[r2SCAN+rVV10] TlBi3O4Cl2 (P4/mmm): magnetic moment = 0.00 μB per atom